First-principles data

Within r2SCAN+rVV10, Br2 Cl1 Rb1 Sn1 in I4/mcm is found to have an electrons per atom (filled shells, Rb 4p) of 6.0, a band centre from the valence band top (filled shells, Rb 4p) of -11.91 eV, an electrons per atom (filled shells, Sn 5s) of 1.9, a band centre from the valence band top (filled shells, Sn 5s) of -6.26 eV, an electrons per atom (filled shells, Sn 5p) of 1.5 and an electrons per atom (filled shells, Br 4p) of 5.5.
Within DFT (r2SCAN), the bismuth gallium aluminum oxide BiGaAl2O6 in C2/c is found to have an electrons per atom (filled shells, Bi 6s) of 1.8, a band centre from the valence band top (filled shells, Bi 6s) of -8.18 eV, an electrons per atom (filled shells, Bi 6p) of 1.2, a band centre from the valence band top (filled shells, Bi 6p) of -3.77 eV, an electrons per atom (filled shells, Ga 4s) of 0.5 and a band centre from the valence band top (filled shells, Ga 4s) of -5.92 eV.
LaCeGeSi in Amm2 was studied in DFT (r2SCAN), where its electrons per atom (filled shells, Ce 4f) equals 1.1, its band centre from the Fermi level (filled shells, Ce 4f) equals -0.41 eV, its electrons per atom (filled shells, Ge 4s) equals 1.3, its band centre from the Fermi level (filled shells, Ge 4s) equals -8.40 eV, its electrons per atom (filled shells, Ge 4p) equals 2.7 and its band centre from the Fermi level (filled shells, Ge 4p) equals -2.38 eV.
Within DFT (r2SCAN), the lanthanum gold germanide La2AuGe3 in Fmmm is found to have an electrons per atom (filled shells, La 5d) of 2.2, a band centre from the Fermi level (filled shells, La 5d) of -2.40 eV, an electrons per atom (filled shells, La 4f) of 0.2, a band centre from the Fermi level (filled shells, La 4f) of -2.07 eV, an electrons per atom (filled shells, Au 5d) of 9.5 and a band centre from the Fermi level (filled shells, Au 5d) of -5.60 eV.
Within DFT (r2SCAN), BaPd2P in Cmmm is found to have an electrons per atom (filled shells, Ba 5p) of 6.0, a band centre from the Fermi level (filled shells, Ba 5p) of -13.31 eV, an electrons per atom (filled shells, Pd 4d) of 9.4, a band centre from the Fermi level (filled shells, Pd 4d) of -2.89 eV, an electrons per atom (filled shells, P 3p) of 3.9 and a band centre from the Fermi level (filled shells, P 3p) of -3.81 eV.
Br1 Fe1 O7 Te3 in P2_1/c was studied in r2SCAN+U, where its electrons per atom (filled shells, Fe 3d) equals 5.7, its band centre from the valence band top (filled shells, Fe 3d) equals -6.17 eV, its electrons per atom (filled shells, Te 5s) equals 1.4, its band centre from the valence band top (filled shells, Te 5s) equals -8.62 eV, its electrons per atom (filled shells, Te 5p) equals 1.9 and its band centre from the valence band top (filled shells, Te 5p) equals -4.75 eV.
C8H12Ag2N4O6S in C2/c was studied in r2SCAN+rVV10, where its electrons per atom (filled shells, Ag 4d) equals 9.8, its band centre from the valence band top (filled shells, Ag 4d) equals -2.29 eV, its electrons per atom (filled shells, C 2p) equals 2.4, its band centre from the valence band top (filled shells, C 2p) equals -5.91 eV, its electrons per atom (filled shells, O 2p) equals 5.0 and its band centre from the valence band top (filled shells, O 2p) equals -3.61 eV.
intermetallic Nb5GaSn2 in I4/mcm was studied in DFT (r2SCAN), where its electrons per atom (filled shells, Nb 4d) equals 4.3, its band centre from the Fermi level (filled shells, Nb 4d) equals -2.04 eV, its electrons per atom (filled shells, Ga 4s) equals 1.0, its band centre from the Fermi level (filled shells, Ga 4s) equals -7.24 eV, its electrons per atom (filled shells, Ga 4p) equals 2.3 and its band centre from the Fermi level (filled shells, Ga 4p) equals -3.14 eV.
the gold tin antimonide Au4SnSb2 in C2/c was studied in DFT (r2SCAN), where its electrons per atom (filled shells, Au 5d) equals 9.7, its band centre from the Fermi level (filled shells, Au 5d) equals -4.78 eV, its electrons per atom (filled shells, Sn 5s) equals 1.7, its band centre from the Fermi level (filled shells, Sn 5s) equals -7.16 eV, its electrons per atom (filled shells, Sn 5p) equals 2.6 and its band centre from the Fermi level (filled shells, Sn 5p) equals -4.02 eV.
La4IrAg3 in P4/mmm was studied in DFT (r2SCAN), where its electrons per atom (filled shells, La 5d) equals 2.2, its band centre from the Fermi level (filled shells, La 5d) equals -2.04 eV, its electrons per atom (filled shells, La 4f) equals 0.2, its band centre from the Fermi level (filled shells, La 4f) equals -1.74 eV, its electrons per atom (filled shells, Ir 5d) equals 8.0 and its band centre from the Fermi level (filled shells, Ir 5d) equals -2.38 eV.
intermetallic Zr6InGa in Pm-3 was studied in DFT (r2SCAN), where its electrons per atom (filled shells, Zr 4d) equals 3.1, its band centre from the Fermi level (filled shells, Zr 4d) equals -1.51 eV, its electrons per atom (filled shells, In 5s) equals 1.1, its band centre from the Fermi level (filled shells, In 5s) equals -6.41 eV, its electrons per atom (filled shells, In 5p) equals 2.5 and its band centre from the Fermi level (filled shells, In 5p) equals -2.39 eV.
Within r2SCAN+U, the barium hafnium molybdenum oxide Ba3Hf2MoO9 in C2/m is found to have an electrons per atom (filled shells, O 2p) of 5.1 and a band centre from the valence band top (filled shells, O 2p) of -3.25 eV.
C12H18Cl4N2OZn in P-1 was studied in r2SCAN+rVV10, where its electrons per atom (filled shells, N 2p) equals 3.9, its band centre from the valence band top (filled shells, N 2p) equals -7.70 eV, its electrons per atom (filled shells, H 1s) equals 0.6, its band centre from the valence band top (filled shells, H 1s) equals -5.86 eV, its electrons per atom (filled shells, Zn 3d) equals 10 and its band centre from the valence band top (filled shells, Zn 3d) equals -4.99 eV.
Within DFT (r2SCAN), intermetallic ZrPt3 in P6_3/mmc is found to have an electrons per atom (filled shells, Zr 4d) of 2.9, a band centre from the Fermi level (filled shells, Zr 4d) of -3.65 eV, an electrons per atom (filled shells, Pt 5d) of 9.0 and a band centre from the Fermi level (filled shells, Pt 5d) of -3.70 eV.
Within DFT (r2SCAN), La5MnPb3 in Pbcm is found to have an electrons per atom (filled shells, Pb 6s) of 1.5, a band centre from the Fermi level (filled shells, Pb 6s) of -8.34 eV, an electrons per atom (filled shells, Pb 6p) of 2.9 and a band centre from the Fermi level (filled shells, Pb 6p) of -1.55 eV.
Ca8RhAu2 in C2/m was studied in DFT (r2SCAN), where its electrons per atom (filled shells, Rh 4d) equals 9.1, its band centre from the Fermi level (filled shells, Rh 4d) equals -1.80 eV, its electrons per atom (filled shells, Au 5d) equals 9.8 and its band centre from the Fermi level (filled shells, Au 5d) equals -4.74 eV.
the samarium ruthenium germanide Sm3Ru2Ge2 in Pbcm was studied in DFT (r2SCAN), where its electrons per atom (filled shells, Ge 4p) equals 2.9 and its band centre from the Fermi level (filled shells, Ge 4p) equals -2.68 eV.
Ni1 O6 Po1 Pt1 in P4_2nm was studied in r2SCAN+U, where its electrons per atom (filled shells, Ni 3d) equals 8.1, its band centre from the Fermi level (filled shells, Ni 3d) equals -3.03 eV, its electrons per atom (filled shells, Pt 5d) equals 7.4, its band centre from the Fermi level (filled shells, Pt 5d) equals -4.04 eV, its electrons per atom (filled shells, Po 6p) equals 1.4 and its band centre from the Fermi level (filled shells, Po 6p) equals -5.73 eV.
Within DFT (r2SCAN), the lanthanum gallium germanide LaGaGe in Cc is found to have an electrons per atom (filled shells, La 5d) of 2.2, a band centre from the Fermi level (filled shells, La 5d) of -2.30 eV, an electrons per atom (filled shells, La 4f) of 0.1, a band centre from the Fermi level (filled shells, La 4f) of -1.79 eV, an electrons per atom (filled shells, Ga 4s) of 1.0 and a band centre from the Fermi level (filled shells, Ga 4s) of -7.15 eV.
Ba2PtSn6 in P-3m1 was studied in DFT (r2SCAN), where its electrons per atom (filled shells, Ba 5p) equals 6.0, its band centre from the Fermi level (filled shells, Ba 5p) equals -14.15 eV, its electrons per atom (filled shells, Pt 5d) equals 9.1, its band centre from the Fermi level (filled shells, Pt 5d) equals -3.57 eV, its electrons per atom (filled shells, Sn 5s) equals 1.6 and its band centre from the Fermi level (filled shells, Sn 5s) equals -7.05 eV.
La1 O8 P2 V1 in C2/m was studied in r2SCAN+U, where its electrons per atom (filled shells, P 3p) equals 1.0, its band centre from the valence band top (filled shells, P 3p) equals -6.36 eV, its electrons per atom (filled shells, O 2p) equals 5.0 and its band centre from the valence band top (filled shells, O 2p) equals -4.09 eV.
intermetallic Sc4RuAg in P4/mmm was studied in DFT (r2SCAN), where its electrons per atom (filled shells, Sc 3d) equals 1.8, its band centre from the Fermi level (filled shells, Sc 3d) equals -1.24 eV, its electrons per atom (filled shells, Ru 4d) equals 7.5, its band centre from the Fermi level (filled shells, Ru 4d) equals -2.05 eV, its electrons per atom (filled shells, Ag 4d) equals 9.7 and its band centre from the Fermi level (filled shells, Ag 4d) equals -5.32 eV.
Within DFT (r2SCAN), LiTb5Sn3 in P63/mcm is found to have an electrons per atom (filled shells, Tb 5d) of 2.2, a band centre from the Fermi level (filled shells, Tb 5d) of -1.72 eV, an electrons per atom (filled shells, Sn 5s) of 1.3, a band centre from the Fermi level (filled shells, Sn 5s) of -7.54 eV, an electrons per atom (filled shells, Sn 5p) of 3.1 and a band centre from the Fermi level (filled shells, Sn 5p) of -2.20 eV.
Within DFT (r2SCAN), intermetallic Ti3Mn2Ga6 in Pmmn is found to have an electrons per atom (filled shells, Ga 4p) of 2.3 and a band centre from the Fermi level (filled shells, Ga 4p) of -3.47 eV.
Within DFT (r2SCAN), intermetallic La4Fe3Al16 in P4/mmm is found to have an electrons per atom (filled shells, Al 3p) of 2.0 and a band centre from the Fermi level (filled shells, Al 3p) of -2.93 eV.
Within DFT (r2SCAN), intermetallic CrRu2 in C2/m is found to have an electrons per atom (filled shells, Cr 3d) of 4.9, a band centre from the Fermi level (filled shells, Cr 3d) of -2.12 eV, an electrons per atom (filled shells, Ru 4d) of 7.2 and a band centre from the Fermi level (filled shells, Ru 4d) of -3.00 eV.
Within DFT (r2SCAN), intermetallic CaLaCuZn in F-43m is found to have an electrons per atom (filled shells, La 5d) of 3.1, a band centre from the Fermi level (filled shells, La 5d) of -1.55 eV, an electrons per atom (filled shells, La 4f) of 0.1, a band centre from the Fermi level (filled shells, La 4f) of -1.12 eV, an electrons per atom (filled shells, Cu 3d) of 9.8 and a band centre from the Fermi level (filled shells, Cu 3d) of -2.74 eV.
Within r2SCAN+rVV10, As1 Te3 Zr3 in P2_1/m is found to have an electrons per atom (filled shells, Te 5s) of 1.8, a band centre from the Fermi level (filled shells, Te 5s) of -11.70 eV, an electrons per atom (filled shells, Te 5p) of 4.4 and a band centre from the Fermi level (filled shells, Te 5p) of -3.33 eV.
intermetallic SrCa2Mg2Ga2 in R-3m was studied in DFT (r2SCAN), where its electrons per atom (filled shells, Ga 4s) equals 1.6, its band centre from the Fermi level (filled shells, Ga 4s) equals -5.84 eV, its electrons per atom (filled shells, Ga 4p) equals 3.9 and its band centre from the Fermi level (filled shells, Ga 4p) equals -1.21 eV.
Within DFT (r2SCAN), DyNi2B2 in C2/c is found to have an electrons per atom (filled shells, Dy 5d) of 2.1, a band centre from the Fermi level (filled shells, Dy 5d) of -3.18 eV, an electrons per atom (filled shells, Ni 3d) of 8.7, a band centre from the Fermi level (filled shells, Ni 3d) of -2.74 eV, an electrons per atom (filled shells, B 2p) of 2.7 and a band centre from the Fermi level (filled shells, B 2p) of -4.14 eV.
the rubidium plutonium hafnium selenide Rb2Pu2HfSe6 in C2/m was studied in r2SCAN+rVV10, where its electrons per atom (filled shells, Rb 4p) equals 6.0, its band centre from the valence band top (filled shells, Rb 4p) equals -11.63 eV, its electrons per atom (filled shells, Pu 6d) equals 2.0, its electrons per atom (filled shells, Pu 5f) equals 5.3, its band centre from the valence band top (filled shells, Pu 5f) equals -0.86 eV and its electrons per atom (filled shells, Hf 5d) equals 2.5.
K1 Nd1 O8 S2 in P-1 was studied in DFT (r2SCAN), where its electrons per atom (filled shells, O 2p) equals 4.9 and its band centre from the valence band top (filled shells, O 2p) equals -2.64 eV.